First-principles data

harmonic transition-state theory on r2SCAN+rVV10//rev-vdW-DF2 gives the SiH₃CH₃* → SiH₂CH₃* + H* step on NiSi(111) with Ni/Si termination and a dmap precoverage of 1.9 nm⁻² (1.54 nm² cell, dmap: 1-dimethylamino-2-propoxide) (remark: the same calculation in rev-vdW-DF2 missed its lab check on clean surfaces' barriers; the layer rearranges into a lower form than its reference; the layer has a lower arrangement that the search missed; the saddle has no imaginary mode on a rigid slab; the barrier may be too low, as DFT didn't follow the whole path) a log10 of the reverse reaction rate per site in s⁻¹ at unit coverages and 300 °C of 0.5. PBEsol + harmonic transition-state theory on rescaled r2SCAN geometries and vibrations predicts that one additional C atom incorporated in an amorphous Al₆₀Ti₄₀ matrix (mean of per-cell values, not corrected for tunneling) (remark: not checked against measurements; for H in metallic glasses such barriers are mostly above the measured ones; a learned potential made the glass; may be off by several orders of magnitude) has a diffusion coefficient at 25 °C as log₁₀(D/(m²/s)) of -40.9, a diffusion coefficient at 100 °C as log₁₀(D/(m²/s)) of -34.0 and a diffusion coefficient at 400 °C as log₁₀(D/(m²/s)) of -21.7. binary-encounter-Bethe (BEB) theory on G0W0 levels//ωB97X-D3(BJ) gives gaseous Si2Br6 (name: hexabromodisilane) (remark: not checked against measurements) an energy of the electron-impact ionisation cross-section maximum of 60 eV. GGA-PBEsol gives the band of the antisymmetric C-H stretch of CH2 bonded to C and Ru (2 modes per cell) at the reacting site after the step Ru(dmbd)(CO)3 → Ru(dmbd)(CO)2* + CO (dmbd = 2,3-dimethylbutadiene) on hydroxylated α-Al₂O₃(0001) surface with 15.3 bridging OH groups per nm² (1.4 nm² surface cell) (remark: the product may have lower forms) a mean length of the bonds involved in the stretch of 1.099 Å. LAK on r2SCAN geometries predicts that a Ga atom (bonded to 4 O; 3.61 Å from the defect) at an O vacancy (charge +2; the missing O was bonded to 2 Ga and 1 Zn; nearest metals Ga at 2.3 Å, Zn at 2.4 Å, Ga at 2.6 Å, Ga at 3.5 Å and Ga at 3.6 Å) in amorphous In-Ga-Zn oxide (In:Ga:Zn = 1:4:1) (remark: such values missed their lab check; a learned potential made the glass) has a C_Q (e²qQ/h) of ⁷¹Ga of -15.5 MHz. HSE06-D3(BJ)//r2SCAN+rVV10 gives the reaction NH3(g) + Cl* → NH2* + HCl(g) (exchange with a surface group; the molecule's H atom bonds to the surface group's Cl atom, and the rest of the molecule stays on the surface) at a surface Ga atom on GaN (101̄0) surface, otherwise clean (H on an adjacent N, 1.32 nm² surface cell) (remark: not checked against measurements; a higher saddle may lie on the way; the barrier may be largely the molecule's release from another site) a ΔE‡ (from the adsorbed state) of 2.98 eV, an apparent barrier referenced to separated reactants of 1.09 eV, a ΔE‡_rev (adsorbed products) of 0.19 eV and a ΔE‡_overall, largest rise from any state to a subsequent one, desorption step included of 3.44 eV. optB88-vdW//rev-vdW-DF2 predicts that the reaction Al(C2H5)2(dmap)* → Al(C2H5)(dmap)* + C2H5* on Al/Cu-terminated η2-CuAl(001) (axes b < c < a) (dmap: 1-dimethylamino-2-propoxide) (remark: this method puts whole depositions too far uphill) has a Δ_rE for separately adsorbed species of -0.32 eV. r²SCAN predicts that an ordered alloy with W on 1 of 8 Ti sites in TiN (Fm-3m) (neutral Ti7WN8 cell of symmetry Fm-3m, in tension along [100], other stresses relaxed) has a volume strain ε_V in tension at ε = 1% of 0.7 %, a volume strain ε_V in tension at ε = 2.5% of 1.6 %, a volume strain ε_V in tension at ε = 5% of 3.3 %, a volume strain ε_V in tension at ε = 7.5% of 5.1 %, a volume strain ε_V in tension at ε = 10% of 6.8 % and a volume strain ε_V in tension at ε = 12.5% of 8.4 %. rev-vdW-DF2 predicts that N(CH₃)₂* on Mo₃Si(110) (Si-terminated) with 14.8 N per nm² pre-adsorbed (supercell area of 1.35 nm²) (remark: the surface itself rearranges; the layer rearranges into a lower form than its reference; the layer has a lower arrangement that the search missed; may include a further rebuilding of the surface) has a d(N_ads–Si_surf), shortest of 1.69 Å, a C–H bond length in the adsorbate of 1.10 Å and a C–N bond length in the adsorbate of 1.46 Å. PBEsol on r2SCAN geometries predicts that silver interstitial in hydrogenated SiCN glass, 21 at.% hydrogen (in charge state +1, mean value across supercells) (remark: not checked against measurements; the glass is a bond-switching model; the guest binds to a flaw of the glass in some cells) has a diffusion barrier for 10 Å of travel starting at the global-minimum site of 1.54 eV. LAK ΔSCF on r2SCAN geometries gives a Zn atom (with a share of the trapped electrons; neighbours O at 2.02, 2.06 and 2.10 Å; nearest metal Ga at 2.44 Å; 3.83 Å from the defect) at interstitial H (charge -1; as a hydroxyl; nearest metals Ga at 2.3 Å, Ga at 2.5 Å, Ga at 2.5 Å, Zn at 3.0 Å and Zn at 3.5 Å) in a-GaZnO (Ga:Zn = 1:2) (remark: not checked against measurements; a learned potential made the glass; metals trap two of the electrons, and in HSE06 such forms are almost never as stable as charge +1; without the cell's charged background, about 0.2 eV higher per unit of positive charge) a XPS chemical shift ΔE_b of the Zn 2p level relative to its mean in the defect-free film of -0.34 eV. ωB97M-V/SMD//B3LYP-D4 predicts that H₃PO₄-assisted hydrolysis of the Ge–Si bond in the SiGe cluster model GeH(SiH₃)₂-SiH₃ in aqueous solution (1 M etchant, +3 explicit H2O, direct reaction, no adduct formed) (remark: this method missed its lab check) has a ΔE_el(separated reactants → reactant complex) of -27.9 kJ mol⁻¹, a transition-state electronic energy relative to separated reactants, Ge-O bond making, Ge-Si scission and 2 H transfers of 160.8 kJ mol⁻¹ and an electronic energy change from the isolated reactants to the product complex of -9.5 kJ mol⁻¹.